Calculations on titanium on the silicon site paired with chlorine on the carbon site in 4H-carborundum (space group P63mc) (4H polytype, charge 0, spin 1/2, on the quasi-cubic site of C and the quasi-cubic site of Si, about Cs symmetry, nucleus: Ti with 4 C at 1.96 to 2.39 Å, 1 Cl at 2.41 Å and 1 Si at 2.64 Å, part of the defect and with the most spin) with PBEsol on HSE06 geometries (remark: transition-metal guests' couplings missed their lab check; the ground state is unsure; much of the isotropic part may be the PAW potential's error; the orbital term is left out, and may be large) yield a ⁴⁷Ti Fermi contact term a_iso of 23.3 MHz.
Calculations on titanium on the aluminum site paired with hafnium on the aluminum site in w-aluminium nitride (charge 0, spin 1, about C1 symmetry, nucleus: Ti with 4 N at 1.99 to 2.11 Å, part of the defect and with the most spin) with r²SCAN on HSE06 geometries (remark: transition-metal guests' couplings missed their lab check; much of the isotropic part may be the PAW potential's error; the orbital term is left out, and may be large; in a test radical the isotropic part was over 25% off the all-electron value) yield a ⁴⁷Ti Fermi contact term a_iso of -0.56 MHz.